{"formula": "Sr2UP2O10", "sg": "C2/m", "xc": "DFT-PBEsol", "volume [Å³/atom]": 13.9}
{"formula": "BaCo2Ga5", "sg": "Immm", "xc": "SevenNet-l3i5 (machine-learned potential)", "remark": "without LO-TO splitting", "highest optical phonon frequency at Γ [cm⁻¹]": 290}
{"formula": "HfTiFe3As2", "sg": "R3m", "xc": "DFT-r2SCAN", "optical transition energy (median) [eV]": 2.608}
{"formula": "Tl2CdGeS4", "sg": "I-42m", "xc": "DFT-PBEsol", "remark": "doubtful", "average ε∞": 8.270, "long-wavelength index of refraction (isotropic average)": 2.876}